non-crystalline Ga-Zn oxide of metal composition Ga:Zn = 1:1, O atom (bonded to 2 Ga and 1 Zn; 2.57 Å from the defect) at an O vacancy with one H 2.2 Å away (charge -1; as H on metal; the missing O was bonded to 2 Ga and 2 Zn; the metals nearest to the vacant site are Ga at 1.4 Å, Ga at 1.6 Å, Zn at 2.1 Å, Zn at 2.6 Å and Zn at 2.7 Å) by r²SCAN (remark: such values missed their lab check; a learned potential made the glass; metals trap two of the electrons) → ¹⁷O NMR quadrupolar coupling parameter C_Q 4.86 MHz, asymmetry η_Q of the quadrupole coupling tensor 0.79
hydroxylated α-cristobalite SiO2(101) with 4.9 single silanols per nm², reaction O-Sb(OEt)2* + Se(SiMe3)2 → O-Sb(OEt)(Se(SiMe3))* + SiMe3(OEt) (ligand swap with a co-reactant; following O-H* + Sb(OEt)3 → O-Sb(OEt)2* + EtOH; the grafted Sb is bonded to one O of the surface), 1.63 nm² surface cell by RPBE//r2SCAN+rVV10 (remark: not checked against measurements) → adsorption energy before reaction (negative if bound) 0.26 eV, ΔE_rxn from the separated reactants to the separated products -0.56 eV, reaction energy from separated reactants to adsorbed products, before desorption 0.73 eV
clean (11-20) surface of the 4H polytype of SiC, surface Si atom (bonded to 3 C, and to N of the adsorbate; 0.1 Å below the adsorbate-free surface's top heavy atom) beside intact adsorbed aniline, θ = 0.93 nm⁻² by r2SCAN on r2SCAN+rVV10 geometries → ground-state partial charge on Si from Bader analysis 2.78 e, net Bader charge of the core-ionized silicon atom, core-hole charge included 1.96 e
monoclinic ZrO2 [P21/c], F on O's site next to Y on Zr's site, in its lowest form at each charge by DD-r2SCAN (remark: the supercell may bias an open shell's anisotropy; unreliable, as a carrier is only weakly bound; not checked against measurements) → lowest principal value of the defect elastic dipole, q = -1, Fermi energy at the valence-band maximum (expansion positive) 8.7 eV, intermediate principal value of the elastic dipole tensor (positive = expansive) for charge state -1, Fermi level at the VBM 9.2 eV, highest principal component of the elastic dipole tensor, P_max (charge state -1, Fermi level at the valence band maximum, positive for expansion of the host) 14.4 eV
Si/Ti-terminated Ti5Si3(0001) with adsorbed C2 by rev-vdW-DF2 (remark: the program warned about an electronic state; an adsorbed atom has sunk below the surface) → net Bader charge of the adsorbate -2.61 e, work function change upon adsorption at one adsorbate per 1.44 nm² -0.06 eV, highest-frequency harmonic mode of the adsorbate 752 1/cm
HfO2/SiO2 on strained Si0.5Ge0.5(001) with the in-plane lattice constant of Si, O atom (bonded to 4 Hf at 2.09 to 2.49 Å; 4.8 Å into the amorphous HfO2 from the SiO2/HfO2 interface nearest the channel's lower face) in a stack by HSE06 ΔSCF (remark: atoms' shifts narrowly missed their lab check; one small model of the interface; the alloy is an ordered stand-in; a final state kept from drawing electrons into an empty level; includes this model's interface dipole) → O 1s binding energy minus its mean inside the amorphous SiO2 on the top side of the channel -0.80 eV
InGaZnO4 in the amorphous phase, Ga atom (neighbours O at 1.79, 1.87 and 1.96 Å; nearest metal Zn at 2.92 Å; 3.05 Å from the defect) with the most spin in its sphere at an O vacancy holding one H (charge 0; as H on metal; the missing O was bonded to 3 In and 1 Zn; nearest metals Zn at 1.8 Å, In at 2.2 Å, In at 2.4 Å, In at 2.6 Å and Zn at 3.0 Å) by LAK on r2SCAN geometries (remark: a learned potential made the glass; it may ionize in a larger cell; this form is never the stable one in HSE06) → integrated s spin density within the atom's PAW sphere 0.138 electrons, spin-up minus spin-down p occupancy of the atom's PAW sphere 0.110 electrons, d-orbital spin population in the atom's PAW sphere 0.004 electrons
C-on-O substitutional defect near the amorphous HfO2/amorphous In2O3 heterointerface, z = 6.4 Å into amorphous In2O3, with z = 0 at interface 1 by TASK (remark: one site in one model; a metastable level in HSE06; the glass itself may hold the carrier; includes a wider rearrangement of the stack; an unsure charge correction; the same calculation in HSE06 missed its lab check) → thermodynamic charge-state transition energy (+5/+4) measured from the valence band top of amorphous In2O3 0.73 eV
zinc-blende GaP [F-43m], Au on Ga's site, in the growth that favours it most, with chemical potentials relative to the elements of 0 eV for Au and -0.74 eV for Ga by r2SCAN with HSE06 band edges (remark: the defect may not keep this charge in a larger cell; not checked against measurements) → energy of formation for net charge +2 with the electron chemical potential at the VBM 2.18 eV
bare Ir(111), ordered monolayer of the carboxylic acid C12H24O2 (R-COOH → RCOO* + ½ H2, R = undecyl), 5.24 molecules per nm², 1 per cell by rev-vdW-DF2 (remark: this kind of calculation missed its lab check; such tilts were far too large) → chain tilt with respect to the substrate normal 14 °
θ-Al2O3, Mg-Mg pair (Mg_Al–Mg_Al), charge +1, spin 3/2, on the Al site with 4 O at a mean 1.77 Å and the Al site with 6 O at a mean 1.93 Å, about C1 symmetry, nucleus: O with 2 Al at 1.82 to 1.92 Å and 1 Mg at 1.93 Å, 2.97 Å from the atom with the most spin by HSE06 → ¹⁷O isotropic hyperfine coupling constant -21.2 MHz, electron–nuclear dipolar coupling constant T for ¹⁷O (A∥ = A_iso + 2T) -33.4 MHz, ¹⁷O quadrupole coupling constant -9.79 MHz, asymmetry of the EFG tensor 0.36, spin density integrated over the atom's Voronoi cell 0.626 electrons, PAW-sphere s spin population of the atom 0.012 electrons
C-type Y2O3, substitutional manganese on the yttrium site, on Y bonded to 6 O at 2.28 Å on average, magnetization 3 μB per cell at charge +1 and 4 μB per cell at charge 0 by DD-r2SCAN (remark: the carrier changes its orbital on the way; the host also self-traps holes; such barriers missed their lab check, and real ones can be far lower) → E_b,p (classical, CC diagram, q = 0 before capture) 0.20 eV, non-radiative hole-capture barrier by Marcus theory, starting from charge state 0 0.09 eV
Re [#194], unsupported (10-11) film with a thickness of 1.05 nm, made, 10 atomic layers, Re termination top and bottom, bulk-truncated d_12 = 0.35 Å by r²SCAN (remark: not checked against measurements) → energy per atom relative to the bulk crystal at 0 K 0.615 eV per atom, surface excess energy based on nominal area at 0 K 3.53 J m-2
V_O defect in the interface region of a-La2O3 on a-HfO2, d = 4.3 Å from interface 1 into a-HfO2, local coordination 3 × Hf, E_F = E_V (a-La2O3), μ ref. O2 molecule by r²SCAN (remark: one site in one model; a nearby site is lower; a lower state of another sort isn't counted; includes a wider rearrangement of the stack; a lower structure may be missing; not checked against measurements) → defect formation energy in charge state +2 2.64 eV
gas-phase proton-transfer reaction HfCl3F + HF → HfCl2F2 + HCl by CCSD(T)//ωB97X-D3(BJ) (remark: the same calculation in ωB97M-V missed its lab check on transition metals' reaction enthalpies) → ΔH of reaction at 298 K -21.2 kJ mol⁻¹
P_W substitutional defect in amorphous W36Si14N50, averaged over sites by RPBE on r2SCAN geometries (remark: not checked against measurements; a learned potential made the glass; some hops don't start from their lowest state; the glass settled further at some sites; sites were chosen for an easy hop of the host's atom) → vacancy exchange barrier with a neighboring W vacancy 0.95 eV
gaseous (cyclopentadienyl)indium (InCp), C atom (bonded to H, 2 C and In; one of 5 alike), in the isolated-molecule limit by all-electron r2SCAN ΔSCF on r2SCAN+rVV10 geometries (remark: its lab check passed, but lacked some of these elements) → carbon 1s core-electron binding energy shift (ΔCEBE) from C bonded to 4 H in gaseous CH4 -0.99 eV
monoclinic HfO2 [#14], F-In pair (F_O–In_Hf), charge +1, spin 1/2, on the O site with 3 Hf at a mean 2.08 Å, about C1 symmetry, nucleus: Hf with 7 O at 2.04 to 2.26 Å, 2.26 Å from the atom with the most spin by PBEsol on HSE06 geometries (remark: the isotropic part lacks core polarization) → A_iso(¹⁷⁷Hf) -10.4 MHz, ¹⁷⁷Hf dipolar HFC A_dip (A∥ = A_iso + 2A_dip) -0.33 MHz
Si(OSiH3)(OH)2-OH + NH4⁺/F⁻ (aqueous Si–O cleavage, SiO2 cluster model), 3 extra explicit H2O, [preassociated etchant] = 1 M, associative mechanism by ωB97M-V/C-PCM//B3LYP-D4 (remark: this method missed its lab check) → Gibbs free energy of the product complex relative to the separated reactants at 25 °C 18.1 kJ mol⁻¹
gas-phase reaction Hf(MeCp)2(CH3)2 + Si(OH)(CH3)(OSiH3)2 → Hf(OSi(CH3)(OSiH3)2)(MeCp)(CH3)2 + MeCpH, second reactant: a molecular model of a silanol beside a methyl; surface modeled: a low-k organosilicate; MeCpH: 1-methylcyclopentadiene by transition-state theory with Eckart tunneling on r2SCAN-D4//ωB97X-D3(BJ) (remark: not checked against measurements; part of the path wasn't followed, so the barrier may be higher) → log10 of the bimolecular rate constant in cm³/(molecule·s) at 100 °C (high-pressure limit) -22.4, log10 of the bimolecular rate constant in cm³/(molecule·s) at 200 °C (high-pressure limit) -21.5, log10 of the bimolecular rate constant in cm³/(molecule·s) at 300 °C (high-pressure limit) -20.8, log10 of the bimolecular rate constant in cm³/(molecule·s) at 400 °C (high-pressure limit) -20.3
non-crystalline In-Ga oxide of metal composition In:Ga = 1:1, Ga atom (bonded to 5 O; 3.74 Å from the defect) at an O vacancy (charge +2; the missing O was bonded to 3 Ga; nearest metals Ga at 2.0 Å, Ga at 2.2 Å, Ga at 2.3 Å, Ga at 3.2 Å and In at 3.5 Å) by LAK on r2SCAN geometries (remark: such values missed their lab check; a learned potential made the glass; the sign means little, as η is near 1) → ⁷¹Ga NMR quadrupolar coupling parameter C_Q 21.0 MHz
hexagonal BN, N-H pair (N_B–H_i), at the measured lattice, charge -2, spin 1/2, about C1 symmetry, nucleus: B with 4 N at 1.53 to 1.56 Å, 1.56 Å from the atom with the most spin by DD-PBE0 on HSE06 geometries → isotropic ¹¹B hyperfine coupling constant -12.8 MHz, A_dip(¹¹B) (A∥ = A_iso + 2A_dip) 1.99 MHz, ¹¹B nuclear quadrupole coupling eQV_zz/h 0.74 MHz, spin density integrated over the atom's Voronoi cell 0.000 electrons
*CH2CH → *CH2 + *CH on the Al-terminated (100) facet of NiAl by rev-vdW-DF2 (remark: not checked against measurements) → ΔE of reaction with adsorbates at infinite separation -0.48 eV
a bilayer of HfSSe (S-Hf-Se from the bottom) on ZrS2 in AbC AbC stacking, sites lettered from the bottom, anions in capitals, strained to a common lattice by rev-vdW-DF2 with spin-orbit coupling (remark: not checked against measurements) → theoretical band gap 0.30 eV